Calculated properties

Formula; Space group; Theory; Result
ScPt2Si; Cmcm, orthorhombic; r²SCAN; "Sc 3d contribution to N(EF) in states per eV per Sc atom 0.31; Pt 5d contribution to N(EF) in states per eV per Pt atom 0.12; Si 3p contribution to N(EF) in states per eV per Si atom 0.26"
Gd4FeO4Se4; C2/m, monoclinic; r²SCAN; "Gd 5d contribution to N(EF) in states per eV per Gd atom 0.033; Gd 4f contribution to N(EF) in states per eV per Gd atom 0.007; Fe 3d contribution to N(EF) in states per eV per Fe atom 0.14; O 2p contribution to N(EF) in states per eV per O atom 0.020; Se 4p contribution to N(EF) in states per eV per Se atom 0.47"
Ca2Ag7In12; P-6, hexagonal; r²SCAN; "Ca 3d contribution to N(EF) in states per eV per Ca atom 0.30; Ag 4d contribution to N(EF) in states per eV per Ag atom 0.052; In 5s contribution to N(EF) in states per eV per In atom 0.11; In 5p contribution to N(EF) in states per eV per In atom 0.38"
Mg3Pd4Sn2; P-3m1, trigonal; r²SCAN; "Pd 4d contribution to N(EF) in states per eV per Pd atom 0.18; Sn 5s contribution to N(EF) in states per eV per Sn atom 0.061; Sn 5p contribution to N(EF) in states per eV per Sn atom 0.52"
FePt3; I4/mmm; r²SCAN; "Fe 3d contribution to N(EF) in states per eV per Fe atom 0.47; Pt 5d contribution to N(EF) in states per eV per Pt atom 0.77"
Ca2MgAu3; P-3m1, trigonal; r²SCAN; "Ca 3d contribution to N(EF) in states per eV per Ca atom 0.60; Au 5d contribution to N(EF) in states per eV per Au atom 0.042"
Cr4Mn2Zn3N3; C2/c; r²SCAN; "Cr 3d contribution to N(EF) in states per eV per Cr atom 0.51; Mn 3d contribution to N(EF) in states per eV per Mn atom 0.26; Zn 3d contribution to N(EF) in states per eV per Zn atom 0.008; N 2p contribution to N(EF) in states per eV per N atom 0.054"
Y2ZnAl3; P6_3/mmc, hexagonal; r²SCAN; "Y 4d contribution to N(EF) in states per eV per Y atom 1.27; Zn 3d contribution to N(EF) in states per eV per Zn atom 0.024; Al 3p contribution to N(EF) in states per eV per Al atom 0.33"
Sc2NiGe2; P4/mbm, tetragonal; r²SCAN; "Sc 3d contribution to N(EF) in states per eV per Sc atom 0.61; Ni 3d contribution to N(EF) in states per eV per Ni atom 0.50; Ge 4s contribution to N(EF) in states per eV per Ge atom 0.025; Ge 4p contribution to N(EF) in states per eV per Ge atom 0.14"
MgRuIr2Ga4; R-3m, rhombohedral; r²SCAN; "Ru 4d contribution to N(EF) in states per eV per Ru atom 0.55; Ir 5d contribution to N(EF) in states per eV per Ir atom 0.29; Ga 4s contribution to N(EF) in states per eV per Ga atom 0.053; Ga 4p contribution to N(EF) in states per eV per Ga atom 0.13"
Hf2Co3Ru; R-3m; r²SCAN; "Hf 5d contribution to N(EF) in states per eV per Hf atom 0.59; Ru 4d contribution to N(EF) in states per eV per Ru atom 0.58; Co 3d contribution to N(EF) in states per eV per Co atom 0.86"
Lu13Ni6In; R-3m, rhombohedral; r²SCAN; "Lu 5d contribution to N(EF) in states per eV per Lu atom 1.00; Lu 4f contribution to N(EF) in states per eV per Lu atom 0.004; Ni 3d contribution to N(EF) in states per eV per Ni atom 0.33; In 5s contribution to N(EF) in states per eV per In atom 0.018; In 5p contribution to N(EF) in states per eV per In atom 0.63"